Computed values

According to transition-state theory on rev-vdW-DF2//r²SCAN+rVV10, the reaction [C6H14Si]H* + RuO4 → [C6H14Si]ORuO2(OH)* at a full inhibitor layer of butyl(dimethylamino)dimethylsilane (bound by SiMe2(nBu)(NMe2) + H* → SiC6H15* + C2H7N; 2.1 per nm²), less one molecule per cell, on a-SiO2 (4.1 OH/nm²) (1.45 nm² cell, gas at 10 Pa) (remark: not checked against measurements; one patch of a glass that a learned potential made; the slab has a lower form; with estimated vibrations) has a log10 of the site-normalized net reaction rate in s⁻¹ at 150 °C, with competing channels neglected of -6.6, a log10 of the site-normalized net reaction rate in s⁻¹ at 250 °C, with competing channels neglected of -5.5 and a log10 of the site-normalized net reaction rate in s⁻¹ at 350 °C, with competing channels neglected of -6.2.